[HSE06 on r2SCAN geometries] a-In–Ga–Zn–O with cation ratio In:Ga:Zn = 1:3:6, O atom (neighbours Ga at 1.87 Å (which has 4 O), Ga at 1.90 Å (4 O), Zn at 2.05 Å (4 O), Zn at 2.19 Å (4 O); H at 2.22 Å; 2.22 Å from the defect) at interstitial H (charge 0; as H on metal; nearest metals Zn at 1.8 Å, Zn at 1.8 Å, Ga at 2.4 Å, Ga at 2.7 Å and Zn at 3.0 Å) (remark: a learned potential made the glass; the structure isn't a minimum in HSE06; this form is never the stable one in HSE06): s-channel spin population in the atom's projector augmented-wave sphere = 0.005 electrons, p-electron spin moment of the atom within its PAW sphere = 0.067 electrons